Computed values

Task: estimate the one-shot HSE06 on r²SCAN+rVV10 orbitals and geometries result for a substrate-free TiO2 film (tetragonal rutile, P42/mnm) with (110) orientation and 6 layers of cations (2×1 cell, bare, doped with 1 Be for Ti and 1 O vacancy per 38 Å² cell, dopants in the middle layers) (remark: not checked against measurements; one-shot gaps come out too wide in this compound; the k-mesh can miss a band edge).
Answer: electron affinity (EA) at the higher-vacuum-level face 4.46 eV, χ (surface with lower E_vac) 4.36 eV and calculated electronic band gap (counting any surface states) 4.0 eV